[TASK] an O vacancy with added Se near the interface of amorphous Al2O3 on amorphous InGaZnO4, 0.6 Å into the amorphous Al2O3 from interface 1 (remark: one site in one model; one charge is only metastable; includes a wider rearrangement of the stack; the same calculation in HSE06 missed its lab check): thermodynamic transition level ε(+3/+2) relative to the valence band maximum of amorphous InGaZnO4 = 0.22 eV
[HISS] O vacancy near the amorphous SiO2/amorphous InGaZnO4 interface (model 2), d = 5.7 Å from interface 2 into a-SiO2, local coordination 2 × Si (remark: one site in one model; a metastable level in HSE06; not converged with the cell's size; the same calculation in HSE06 missed its lab check): thermodynamic transition level ε(+2/+1) relative to the valence band maximum of amorphous InGaZnO4 = 3.35 eV, thermodynamic transition level ε(+1/0) relative to the valence band maximum of amorphous InGaZnO4 = 2.80 eV
[HSE06 hybrid DFT] interstitial H near the interface of amorphous HfO2 on amorphous InGaZnO4, 0.3 Å into the amorphous HfO2 from interface 1, bonded to 1 O at charge +1, bonded to 1 In + 1 Zn at charge -1 (remark: one site in one model; one charge is only metastable; its depth differs with its charge; this method missed its lab check): thermodynamic transition level ε(+1/-1) relative to the valence band maximum of amorphous InGaZnO4 = 3.60 eV, (+1/-1) charge transition level below the CBM of amorphous InGaZnO4 = -0.98 eV, thermodynamic transition level ε(+1/-1) relative to the valence band maximum of amorphous HfO2 = 3.33 eV, (+1/-1) charge transition level below the CBM of amorphous HfO2 = 2.22 eV